Calculated properties

monoclinic Ti2Pt3Zn [C2/m] by r²SCAN+rVV10 (remark: doubtful: it includes the strain energy of another functional's geometry) -> formation energy -0.92 eV/atom
A15 Mo3Pt [Pm-3n], Ga_Mo defect, sublattice concentration 1/24 by r²SCAN+SOC -> density of states within about 0.4 eV of the Fermi level 0.923 states/eV per atom